Calculated properties

The (La_Hf + Mg_Hf) complex in ferroelectric orthorhombic HfO2 (charge 0, spin 1/2, about C1 symmetry, nucleus: Hf with 7 O at 2.05 to 2.22 Å, 2.17 Å from the atom with the most spin) was studied in HSE06 hybrid DFT (remark: the electron may be partly the host's own; the isotropic part lacks core polarization), where its principal ¹⁷⁷Hf hyperfine value (smallest in size) equals -15.8 MHz, its principal ¹⁷⁷Hf hyperfine value (middle in size) equals -17.1 MHz and its principal ¹⁷⁷Hf hyperfine value (largest in size) equals -17.4 MHz.